Computed values

Task: estimate the DFT-r2SCAN result for an O atom (bonded to 3 Ga; 3.56 Å from the defect) at an O vacancy (charge +2; the missing O was bonded to 1 In and 2 Ga; nearest metals Ga at 2.1 Å, Ga at 2.3 Å, In at 2.4 Å, Ga at 3.1 Å and Ga at 3.2 Å) in amorphous InGaO_x (In/Ga = 1/5) (remark: not checked against measurements; a learned potential made the glass; includes a lasting rearrangement of the glass; without the cell's charged background, about 0.2 eV higher per unit of positive charge; with the core hole its sign may differ).
Answer: O 1s binding energy shift without final-state effects, relative to the O average in the defect-free film 0.16 eV and O 1s BE shift (initial state only, same atom, defective minus pristine) -0.28 eV

Task: estimate the DFT-r2SCAN result for an O atom (bonded to 1 Ga and 3 Zn; 3.03 Å from the defect) at interstitial H (charge +1; as a hydroxyl; nearest metals Zn at 2.4 Å, Zn at 2.4 Å, Zn at 2.5 Å, Zn at 2.5 Å and Zn at 2.7 Å) in amorphous GaZnO_x (Ga/Zn = 1/5) (remark: not checked against measurements; a learned potential made the glass; without the cell's charged background, about 0.2 eV higher per unit of positive charge; with the core hole its sign may differ).
Answer: O 1s binding energy shift without final-state effects, relative to the O average in the defect-free film 0.18 eV and O 1s BE shift (initial state only, same atom, defective minus pristine) -0.04 eV

Q: What does DFT-r2SCAN give for an O atom (bonded to 3 In and 1 Zn; 3.15 Å from the defect) at an O vacancy holding one H (charge +1; as H on metal; the missing O was bonded to 2 In and 2 Ga; nearest metals In at 2.1 Å, Ga at 2.2 Å, Ga at 2.4 Å, In at 2.5 Å and Zn at 2.9 Å) in In-Ga-Zn oxide (amorphous, 2:3:1 metal atomic ratio) (remark: not checked against measurements; a learned potential made the glass; without the cell's charged background, about 0.2 eV higher per unit of positive charge; with the core hole its sign may differ)?
A: The O 1s binding energy shift without final-state effects, relative to the O average in the defect-free film is 0.44 eV and the O 1s BE shift (initial state only, same atom, defective minus pristine) is -0.05 eV.